Simulation summary

When tetragonal La₂NiO₄ in No. 139 is calculated with vdW-DF-cx (remark: not the ground state), the density of electronic states g(E) within roughly 0.2 eV on either side of the Fermi level is 0.238 states/eV per atom, the spin polarization near E_F is -19.46 % and the maximum site-projected spin moment is 0.659 μ_B. Measurements on La2NiO4 (phase not stated) find an ordered moment of 1.68 μB (for Ni, neutron diffraction).
When LiZrPdGa in P-43m is calculated with r2SCAN, the mass density is 7.187 g/cm^3, the average nearest-neighbor distance is 2.708 Å, the lattice parameter a is 6.329 Å and the mean distance d_avg of the 8 nearest atoms from the Ga site is 2.741 Å.